Computed values

When the aqueous conversion of [Mn(C2O4)(OH)(H2O)3]⁻ (octahedral, sextet, ligand bound by 2 carboxyl O) to [Mn(C2O4)(OH)(H2O)]⁻ (tetrahedral, sextet, ligand bound by 2 carboxyl O) (balanced by liquid water; ligand, in any protonation state: oxalate) is calculated with ωB97M-V/SMD//B3LYP-D4 with no outer waters (remark: not checked against measurements), the standard Gibbs energy change at 25 °C is 9.3 kJ/mol.